Simulation summary

| crystal | space group | system | theory | remark | result |
|---|---|---|---|---|---|
| Nb4CrN5 | #139 | - | r2SCAN | not the ground state | mean atomic volume 10.4 Å³ per atom |
| W3Ni2 | P4/mmm | - | SevenNet-0 (machine-learned potential) | - | frequency of the lowest Γ-point optical mode (negative values denote imaginary frequencies) 35.09 1/cm |
| Ba2Mn2As2O | #194 | - | r2SCAN | not the ground state | mean atomic volume 24.5 Å³ per atom |
| GaS | - | freestanding sheet, constrained to the GaSe lattice | HSE06@PBE | - | ionization potential (IP) 6.58 eV |
| SnSi3C4 | P-43m | - | LDA | - | mean atomic volume 11.3 Å³ per atom |
| TiP2S6 | Fdd2 | - | PBE | - | ΔEf -0.60 eV per atom |
| In | R-3m | - | PBE | doubtful | average DOS within approximately ±0.4 eV of the Fermi level 0.463 states/eV per atom |
| Ga4NPSb2 | R3m | - | MS2 | - | average DOS within approximately ±0.2 eV of the Fermi level 0.153 states/eV per atom |